Simulation summary

decomposition of surface-bound CH3CC to surface-bound CH2CC and hydrogen adatom on Mo(111) | harmonic transition-state theory on rev-vdW-DF2 (remark: this method missed its lab check on barriers) | log10 k_fwd (s⁻¹) at 200 °C 9.4 | log10 k_fwd (s⁻¹) at 300 °C 10.0 | log10 k_fwd (s⁻¹) at 400 °C 10.4 | log10(k_rev/s⁻¹) at 300 °C, per site at unit coverages 5.9
cyclo[C(CHC)CCHCHCH]* + O* → cyclo[C(CHC)CCCHCH]* + OH* on Ru(0001) | harmonic transition-state theory on r2SCAN+rVV10//rev-vdW-DF2 (remark: the same calculation in rev-vdW-DF2 missed its lab check on barriers) | base-10 logarithm of the per-site forward rate constant in s⁻¹ at 200 °C and unit coverages -4.7 | base-10 logarithm of the per-site forward rate constant in s⁻¹ at 300 °C and unit coverages -1.7 | base-10 logarithm of the per-site forward rate constant in s⁻¹ at 400 °C and unit coverages 0.5 | log10(k_rev/s⁻¹) at 300 °C, per site at unit coverages 4.5
decomposition of surface-bound CH3OH to surface-bound CH2OH and hydrogen adatom on Ir(111) | harmonic transition-state theory on RPBE//rev-vdW-DF2 | log10 k_fwd (s⁻¹) at 200 °C 6.5 | log10 k_fwd (s⁻¹) at 300 °C 7.7 | log10 k_fwd (s⁻¹) at 400 °C 8.5 | log10(k_rev/s⁻¹) at 300 °C, per site at unit coverages 7.5 | base-10 logarithm of the reactive sticking coefficient at 300 °C -8.8
isomerization of the cyclic adsorbate cyclo[CH(O)CHCHCHCH]* to ring-opened CHCHCHCHCHO* on Rh(111) | harmonic transition-state theory on rev-vdW-DF2 (remark: this method missed its lab check on barriers) | log10 k_fwd (s⁻¹) at 200 °C 6.6 | log10 k_fwd (s⁻¹) at 300 °C 7.7 | log10 k_fwd (s⁻¹) at 400 °C 8.6 | log10 kb(300 °C) in s⁻¹, backward reaction 3.8
reaction Ti(N(CH3)2)2Cl2* + SiI3* → Ti(N(CH3)2)2Cl* + SiClI3* on Si-terminated C54-TiSi2(111) | harmonic transition-state theory on r2SCAN+rVV10//rev-vdW-DF2 (remark: the same calculation in rev-vdW-DF2 missed its lab check on barriers; a lower path, on which other bonds change too, may exist; further bonds break past the saddle) | base-10 logarithm of the per-site forward rate constant in s⁻¹ at 200 °C and unit coverages -5.0 | base-10 logarithm of the per-site forward rate constant in s⁻¹ at 300 °C and unit coverages -1.8 | base-10 logarithm of the per-site forward rate constant in s⁻¹ at 400 °C and unit coverages 0.4 | log10(k_rev/s⁻¹) at 300 °C, per site at unit coverages 10.1